With HISS, we obtain for Tl₂SeI₄ (101) (space group I4/mmm, no. 139) (5.9 Å film) an ionization potential of 6.24 eV.
With PBEsol, we obtain for a slab model of the (112̄0) surface of IrKS₂ (about 11 Å thick (on the ordered crystal's own axes), with Rb for the outermost K) an ionization potential of 3.04 eV.
Calculations on a freestanding sheet of ordered WS₁.₅Te₀.₅ (space group C2/m, no. 12) (4 layers) with r2SCAN+D3(BJ) yield an ionization potential of 4.37 eV.
With HSE06, we obtain for CdBeSe₂ (110) (space group I4̄2d, no. 122) (6.0 Å film) an ionization potential of 6.55 eV.
Calculations on a slab model of the (010) surface of scandium aluminate (ScAlO₃) (about 8 Å thick (on the ordered crystal's own axes), with Ga for the outermost Sc) with SOGGA yield an ionization potential of 6.31 eV.
Calculations on Ga₃N₂P (100) (space group Imm2, no. 44) (5.1 Å film) with LDA yield an ionization potential of 5.57 eV.
Calculations on a freestanding sheet of AgSCO₃F₃ (space group R3̄, no. 148) (2 layers) with r2SCAN+D4 yield an ionization potential of 7.04 eV.
With r2SCAN, we obtain for SnCs₂Cl₂At₂ (100) (space group I4/mmm, no. 139) (8.3 Å film) an ionization potential of 4.83 eV.